DFT results

Formula	Space group	Theory	Result
Ba6AuP2N	P21/c	r2SCAN+rVV10	ρλ along the worst axis 596 ×10⁻¹⁶ Ω m²
ZrCuZn2	Cmcm	r2SCAN	ρλ along the worst axis 17.7 ×10⁻¹⁶ Ω m²
Sc2Ga3Sn3	Pmmm	r2SCAN	ρλ along the worst axis 16.4 ×10⁻¹⁶ Ω m²
Sc3CoRu2Ga3	P-62m	r2SCAN	ρλ along the worst axis 23.5 ×10⁻¹⁶ Ω m²; transport spin polarization 12 %